Pd₄PtFe₅ in P4/mmm was studied in r2SCAN, where its density of states within about 0.2 eV of the Fermi level equals 0.618 states/eV per atom, its spin polarisation near the Fermi level equals -59.55 % and its largest spin moment on one atom equals 3.279 μB.

Within optB88-vdW, the (100) surface of YFe2Ge2 in I4/mmm (5.9 Å film) is found to have a density of states within about 0.2 eV of the Fermi level of 0.780 states/eV per atom, a spin polarisation near the Fermi level of -16.07 % and a largest spin moment on one atom of 1.868 μB.

the (100) GaAg₃Sr surface in I4mm (7.0 Å film) was studied in r2SCAN, where its density of states within about 0.2 eV of the Fermi level equals 0.506 states/eV per atom.

The (11-20) surface of SrLaZn2Si2 in P-3m1 (10.5 Å film) was studied in HISS, where its density of states within about 0.2 eV of the Fermi level equals 0.397 states/eV per atom.

Within HSE06, the (100) PtBaSi₃ surface in I4mm (8.8 Å film) (remark: doubtful) is found to have a density of states within about 0.2 eV of the Fermi level of 0.297 states/eV per atom.

Within LDA, AlB2-type YB2 in P6/mmm is found to have a density of states within about 0.2 eV of the Fermi level of 0.337 states/eV per atom and a mean Fermi velocity of 5.929 10⁵ m/s.

the (112̄0) MoNbHf₂C₄ surface in R3m (4.8 Å film) was studied in PBEsol, where its density of states within about 0.2 eV of the Fermi level equals 0.514 states/eV per atom.

the (101̄0) Zn₂Rh₃Zr surface in P3̄m1 (11.3 Å film) was studied in HSE03, where its density of states within about 0.2 eV of the Fermi level equals 0.333 states/eV per atom.

the (100) BiSnCu₂Au₂ surface in I4mm (8.4 Å film) was studied in HSE06 (remark: doubtful), where its density of states within about 0.2 eV of the Fermi level equals 0.310 states/eV per atom.

Within r2SCAN, the (100) Sn₆In₅ surface in C2/m (9.1 Å film) (remark: doubtful) is found to have a density of states within about 0.2 eV of the Fermi level of 0.403 states/eV per atom.

the (101̄0) FeV₃Hf₂ surface in P6₃/mmc (4.4 Å film) was studied in HSE06, where its density of states within about 0.2 eV of the Fermi level equals 0.666 states/eV per atom.

A (11-20) film of Zr2InN (about 10 Å thick (on the ordered crystal's own axes), with Bi for the outermost In) was studied in SG4, where its density of states within about 0.2 eV of the Fermi level equals 0.498 states/eV per atom.

A nanosheet of VZr₂Te₆ in C2/m (2 layers) was studied in LDA, where its density of states within about 0.2 eV of the Fermi level equals 0.667 states/eV per atom, its spin polarisation near the Fermi level equals 68.39 % and its largest spin moment on one atom equals 1.633 μB.

the (001) PtMoTi₃ surface in Cmcm (8.8 Å film) was studied in r²SCAN+SOC, where its density of states within about 0.2 eV of the Fermi level equals 0.732 states/eV per atom.

A (100) film of NiAu5 (about 13 Å thick ({100} on the underlying tetragonal axes), with Zn for the outermost Au) was studied in PBEsol, where its density of states within about 0.2 eV of the Fermi level equals 0.453 states/eV per atom.

Within HISS, a (001) slab of CuAg₄ (about 11 Å thick ({103} on the underlying tetragonal axes), with Au for the outermost Ag) is found to have a density of states within about 0.2 eV of the Fermi level of 0.222 states/eV per atom.

Within HSE06+D3(BJ), a nanosheet of Bi₃Te₄ in R3̄m (2 layers) (remark: doubtful) is found to have a density of states within about 0.2 eV of the Fermi level of 0.373 states/eV per atom.

The (110) surface of RuPtNiAl3 in P4mm (8.6 Å film) was studied in r²SCAN+rVV10, where its density of states within about 0.2 eV of the Fermi level equals 0.274 states/eV per atom.

the (100) MoNb₃CN₂ surface in Immm (6.5 Å film) was studied in WC, where its density of states within about 0.2 eV of the Fermi level equals 0.541 states/eV per atom.

Rh₃Cr in Pm3̄m was studied in LDA (VWN), where its density of states within about 0.2 eV of the Fermi level equals 0.972 states/eV per atom, its mean Fermi velocity equals 4.707 10⁵ m/s, its spin polarisation near the Fermi level equals 39.53 % and its largest spin moment on one atom equals 1.588 μB.

Within BEEF-vdW, the (001) surface of Cu4MnTe4 in I-42m (17.7 Å film) is found to have a density of states within about 0.2 eV of the Fermi level of 0.472 states/eV per atom, a spin polarisation near the Fermi level of 43.70 % and a largest spin moment on one atom of 3.573 μB.

The (001) surface of rock-salt CrN in Fm-3m (6.1 Å film) was studied in r2SCAN (remark: not the ground state), where its density of states within about 0.2 eV of the Fermi level equals 0.726 states/eV per atom, its spin polarisation near the Fermi level equals 97.21 % and its largest spin moment on one atom equals 3.088 μB.

the (100) GaIn₂Te₂Se surface in I4mm (6.3 Å film) was studied in r²SCAN+D4, where its density of states within about 0.2 eV of the Fermi level equals 0.253 states/eV per atom.

Within r2SCAN, the (010) surface of CoNi2Se4 in C2/m (5.4 Å film) is found to have a density of states within about 0.2 eV of the Fermi level of 0.276 states/eV per atom.

The (100) surface of MgIrGe in P4/nmm (6.1 Å film) was studied in r2SCAN, where its density of states within about 0.2 eV of the Fermi level equals 0.491 states/eV per atom.

the (112̄0) CuNi₂Co surface in R3̄m (6.2 Å film) was studied in r²SCAN+rVV10, where its density of states within about 0.2 eV of the Fermi level equals 0.821 states/eV per atom, its spin polarisation near the Fermi level equals -67.33 % and its largest spin moment on one atom equals 2.133 μB.

Within LDA, the (001) surface of NiCu3 in Pmmn (8.6 Å film) is found to have a density of states within about 0.2 eV of the Fermi level of 0.475 states/eV per atom.

Within HSE06, the (100) Zr₃SiO surface in Cmcm (3.5 Å film) is found to have a density of states within about 0.2 eV of the Fermi level of 0.342 states/eV per atom.

A (100) slab of Cu₂YSi₂ (about 8 Å thick) was studied in PBEsol, where its density of states within about 0.2 eV of the Fermi level equals 0.444 states/eV per atom.

Within LDA+SOC, the (100) FeCd₄OSe₄ surface in I4̄ (4.5 Å film) is found to have a density of states within about 0.2 eV of the Fermi level of 0.168 states/eV per atom, a largest spin moment on one atom of 3.278 μB and a largest orbital moment on one atom, in size of 0.096 μB.

YPtP in P-6m2 was studied in HSE06, where its density of states within about 0.2 eV of the Fermi level equals 0.293 states/eV per atom and its mean Fermi velocity equals 6.665 10⁵ m/s.

the (001) CoHfGe surface in Pnma (3.6 Å film) was studied in LDA, where its density of states within about 0.2 eV of the Fermi level equals 0.771 states/eV per atom.